Calculated properties

Compound  Case  Functional  Remark  Result
vertical WSSe/ZrS2 heterostructure of monolayers  -  HSE06 with r²SCAN's spin-orbit shift  -  computed energy gap of ZrS2 1.981 eV; computed energy gap of WSSe 1.904 eV
LaAl0.5Sc0.5O3/NaTa0.5Nb0.5O3 on NaTa0.5Nb0.5O3(001)  -  a dielectric-dependent hybrid + SOC  this method failed a lab check: barrier for electrons  ΔE_c (NaTa0.5Nb0.5O3 relative to LaAl0.5Sc0.5O3) -2.675 eV
Pm-3m LaZn (100) grown on F-43m GaAs (100)  -  r²SCAN+rVV10  -  minimum interfacial distance 2.91 Å; interface dipole -2.06 eV
P63/mmc Er (10-10) grown on I-4 Cu2ZnSnS4 (100)  -  r²SCAN+rVV10  -  minimum interfacial distance 2.58 Å
R-3m Sr3P2O8 (0001) grown on P63mc GaN (10-10)  -  r²SCAN+rVV10  -  work of interfacial separation 0.83 J m⁻²; minimum interfacial distance 2.09 Å; interface dipole -2.82 eV
Pm-3m ZrRh3(110) on Fddd Sc2Se3(001)  -  r²SCAN+rVV10 with HSE06 band edges  this method failed a lab check: a barrier's change between two metals on one substrate  Schottky barrier Φ_n 0.31 eV; Schottky barrier Φ_p 0.94 eV
ML MoSe2 contacted by ZrSiSe  -  r²SCAN+rVV10  -  unrelaxed work of separation W_sep 0.295 J m⁻²; monolayer–substrate separation 3.425 Å; work function Φ of the contact 4.968 eV; vacuum level change (sheet-covered minus bare surface) 0.054 eV
Fm-3m Co (100) grown on Fd-3m CoAl2O4 (100)  -  r²SCAN+rVV10  -  minimum interfacial distance 1.95 Å; interface dipole -1.36 eV
P-4m2 AlInAs2 (001) [zincblende (100)] grown on R-3m LaCuO2 (01-12)  -  r²SCAN+rVV10  -  work of interfacial separation 0.87 J m⁻²; minimum interfacial distance 2.22 Å; interface dipole 1.34 eV
monolayer SnS2 on Ru(10-11)  -  r²SCAN+rVV10 with HSE06 band edges  the sheet didn't stay whole; this method failed a lab check: a barrier's change between two contacts, against spectra  Schottky barrier Φ_n 0.897 eV; Schottky barrier Φ_p 1.566 eV
InGaP2 (001)–Ag3Sb interface  -  DFT-r2SCAN  -  γ_int 0.51 J m⁻²
I41/amd Sn (110) grown on I4/mcm SrS2 (112)  -  r²SCAN+rVV10  this method failed a lab check: work of separation  work of interfacial separation 0.60 J m⁻²
Fd-3m TiW (100) [bcc (100)]/I4/mmm Sr2ZnN2 (001) stack  -  r²SCAN+rVV10 with HSE06 band edges  this method failed a lab check: a barrier's change between two metals on one substrate  Schottky barrier Φ_n 0.31 eV; Schottky barrier Φ_p 1.31 eV
Si (111)–RhAs interface  -  DFT-r2SCAN  -  γ_int 0.12 J m⁻²
N-terminated diamond (111)–Ni2Si interface  -  DFT-r2SCAN  -  γ_int 5.05 J m⁻²
P-3m1 SiTe2(01-11) on Pm-3m SrZrO3(100)  -  r²SCAN+rVV10  this method failed a lab check: work of separation  work of interfacial separation 0.45 J m⁻²
WSi2 (101) (molybdenum disilicide structure) covered by Sn (100)  -  r²SCAN+rVV10  -  work of separation (WoS) 1.70 J m⁻²; work of adhesion (lesser of the work of separation and twice the metal surface energy) 1.19 J m⁻²; contact angle 0 deg; equilibrium interfacial distance d_0 2.25 Å
Pd(001) on TiSi2(111) (C49 structure)  -  r²SCAN+rVV10  this method failed its lab check  work of separation (WoS) 4.23 J m⁻²; work of adhesion (lesser of the work of separation and twice the metal surface energy) 4.20 J m⁻²; contact angle 0 deg
Sb(0001) on MoSi2(001) (molybdenum disilicide structure)  -  r²SCAN+rVV10  -  work of separation (WoS) 1.01 J m⁻²; work of adhesion (lesser of the work of separation and twice the metal surface energy) 0.60 J m⁻²; contact angle 0 deg; equilibrium interfacial distance d_0 2.32 Å
Si (001)–Ti5Si3 interface  -  DFT-r2SCAN  -  γ_int 1.03 J m⁻²
NaNbO3/LaScO3 on KNbO3(001)  -  a dielectric-dependent hybrid + SOC  this method failed a lab check: barrier for electrons  ΔE_c (LaScO3 relative to NaNbO3) 3.037 eV
LiTaO3 (10−10) (lithium niobate structure) covered by Sn (100)  -  r²SCAN+rVV10  this method failed a lab check: a work of adhesion's change between two substrates  work of separation (WoS) 0.44 J m⁻²; work of adhesion (lesser of the work of separation and twice the metal surface energy) 0.44 J m⁻²; contact angle 105 deg
La in place of Co at the interface of CoSi2(001) on Si0.5Ge0.5(001)  1.62×10¹⁴ per cm²  DFT-r2SCAN  another sort of site lies lower; a lone dopant may differ; an idealized interface; this method failed its lab check  electron barrier change due to interface doping, Φ_Bn(doped) − Φ_Bn(clean) -0.07 eV
P63/mmc Zn (0001) grown on Pnnm In4Te3 (010)  -  r²SCAN+rVV10  -  minimum interfacial distance 2.81 Å; interface dipole -0.05 eV